Calculated properties

Calculations on O-doped Si (Fd-3m, 3.12 at.% substitutional O, 1.5×10²¹ cm⁻³) (ordered neutral dopants, lattice constants fixed at pristine r2SCAN values, dopant site symmetry mm2, SOC neglected) with TASK on r²SCAN geometries (remark: not checked against measurements; the host is distorted throughout the cell) yield a change in energy with doping of the lowest level arising from valence band edge splitting of -0.356 eV, a VBM spectral weight (lowest split component) of 42 %, a ΔE on doping of the 2nd-lowest split VBM level of 0.136 eV, a VBM spectral weight (second split component from the bottom) of 28 %, a doping shift of the third-lowest level of the split valence-band edge of 1.132 eV and a spectral weight of the third-lowest split valence-band-edge level of 13 %.

Calculations on Zn2SnO4 (P4122) with 12.5% Mo substitution for Sn (1.5×10²¹ cm⁻³) (regularly spaced neutral dopants, constrained to the pristine r2SCAN cell, no SO coupling) with DFT (r2SCAN) (remark: not checked against measurements) yield a doping-induced energy shift of the lowest VBM sublevel, majority spin of -0.131 eV, a majority-spin spectral weight of the lowest VBM sublevel of 15 %, a doping-induced shift of the second-lowest level of the split valence band edge (majority spin) of 0.008 eV and a spectral weight of the second-lowest VBM-derived level (majority spin) of 75 %.

With HSE06 on r²SCAN geometries, we obtain for BN in the cubic F-43m structure with 6.25% of the N atoms replaced by Si (5.3×10²¹ cm⁻³) (periodically repeated neutral impurity with -43m point symmetry, at the pure host's r2SCAN lattice constants, SOC not included) (remark: not checked against measurements; another form is close in energy, and other methods may prefer it; its carriers are neither clearly free nor bound; the valence band edge is ill-defined) a doping-induced energy shift of the lowest VBM sublevel, majority spin of -0.813 eV, a majority-spin spectral weight of the lowest VBM sublevel of 57 %, a doping-induced shift of the second-lowest level of the split valence band edge (majority spin) of 1.902 eV and a spectral weight of the second-lowest VBM-derived level (majority spin) of 37 %.

With HSE06 on r²SCAN geometries, we obtain for Ge-doped GaP (F-43m, 6.25% of P sites substituted, 1.5×10²¹ cm⁻³) (regularly spaced neutral dopants, constrained to the pristine r2SCAN cell, no SO coupling) (remark: not checked against measurements) a change in energy with doping of the lowest level arising from valence band edge splitting of -0.754 eV, a VBM spectral weight (lowest split component) of 14 %, a ΔE on doping of the 2nd-lowest split VBM level of 0.336 eV and a VBM spectral weight (second split component from the bottom) of 85 %.

Calculations on Zn2SnO4 (P4122) with Ta on 6.25% of the Zn sites (1.5×10²¹ cm⁻³) (periodic array of neutral dopants, site beside 6 O, at the undoped r2SCAN lattice, site symmetry 1, no spin-orbit coupling) with LAK on r²SCAN geometries (remark: not checked against measurements; its carriers are neither clearly free nor bound) yield a doping-induced energy shift of the lowest VBM sublevel, majority spin of -0.356 eV, a majority-spin spectral weight of the lowest VBM sublevel of 9 %, a doping-induced shift of the second-lowest level of the split valence band edge (majority spin) of -0.105 eV, a spectral weight of the second-lowest VBM-derived level (majority spin) of 16 %, a doping-induced shift of the third-lowest split valence-band-edge level (majority spin) of -0.054 eV and a spectral weight of level 3 (third-lowest in energy) of the split valence band edge, majority spin of 11 %.

Calculations on R3m InGaZnO4 with 25% of the Zn atoms replaced by Ti (3.1×10²¹ cm⁻³) (ordered uncharged dopants of point symmetry m, crystal with separate gallium and zinc layers, r2SCAN-optimized lattice of the undoped material, spin-orbit effects ignored) with TASK on r²SCAN geometries (remark: not checked against measurements; another form is close in energy, and other methods may prefer it; dopant states pin the Fermi level, so the carrier count is an estimate; the valence band edge is ill-defined) yield a doping-induced energy shift of the lowest VBM sublevel, majority spin of -1.102 eV, a majority-spin spectral weight of the lowest VBM sublevel of 8 %, a doping-induced shift of the second-lowest level of the split valence band edge (majority spin) of -0.965 eV, a spectral weight of the second-lowest VBM-derived level (majority spin) of 11 %, a doping-induced shift of the third-lowest split valence-band-edge level (majority spin) of -0.475 eV and a spectral weight of level 3 (third-lowest in energy) of the split valence band edge, majority spin of 42 %.

With LAK on r²SCAN+rVV10 geometries, we obtain for 2H-MoSe2 (P63/mmc) with Si on 2.08% of the Se sites (6.7×10²⁰ cm⁻³) (bulk layered crystal, periodic array of neutral dopants, at the undoped r2SCAN+rVV10 lattice, no spin-orbit coupling) (remark: not checked against measurements) a change in energy with doping of the lowest level arising from valence band edge splitting of -0.053 eV, a VBM spectral weight (lowest split component) of 89 %, a ΔE on doping of the 2nd-lowest split VBM level of 0.872 eV and a VBM spectral weight (second split component from the bottom) of 9 %.

Calculations on 3C-SiC (space group F-43m) doped with 1.5×10²¹ cm⁻³ Tl occupying 3.12% of the Si sites (regularly spaced neutral dopants, constrained to the pristine r2SCAN cell, no SO coupling) with TASK on r²SCAN geometries (remark: not checked against measurements; its carriers are neither clearly free nor bound; the valence band edge is ill-defined) yield a shift due to doping of the lowest-energy minority-spin level arising from the splitting of the valence band maximum (VBM) of -0.361 eV, a VBM spectral weight in the lowest of its split levels (minority spin) of 46 %, a doping-induced valence-band-edge shift ΔE_v for the second-lowest split component (minority spin) of 0.385 eV and a minority-spin spectral weight of the second-lowest VBM sublevel of 49 %.